DFT (PBEsol) run on Y3RhAlIn2Ge2 in Ama2 finished: mean density of states in a window of roughly ±0.4 eV centred on EF = 0.323 states/eV per atom, ΔH_mix relative to Y3RhAl3Ge2 (P-62m) and Y3RhIn3Ge2 (P-62m) = 2.476 meV per atom
DFT (PBEsol) run on PtNiGe2 in P21/m, (0 1 0) face, film thickness 9.0 Å finished: γ_surf = 1.57 J m-2